r²SCAN predicts that a freestanding sheet of ZrMoP2Cl2 (remark: doubtful) has a vacuum work function of 5.2 eV.